Computed values

r²SCAN predicts that Ba4SnSb (I41/amd) has a calculated band gap of 0.00 eV.
HSE gives Bi2O2(C4O4) (C2/m) a calculated band gap of 3.45 eV.
HSE gives AgAl3As2Te2 (P-4m2) a calculated band gap of 1.57 eV.
r²SCAN predicts that BaPdO3 (Pm-3m) has a calculated band gap of 0.00 eV.
r²SCAN+U predicts that ZrWO4 (P-1) (NSP calculation) has a calculated band gap of 1.30 eV.
r²SCAN gives Ca6BiO8 (Fm-3m) a calculated band gap of 0.00 eV.
HSE predicts that HfSeS (P3m1) has a calculated band gap of 1.47 eV.
DD-RSH-CAM with spin-orbit coupling gives ThSiO4 (I41/amd) a calculated band gap of 8.71 eV.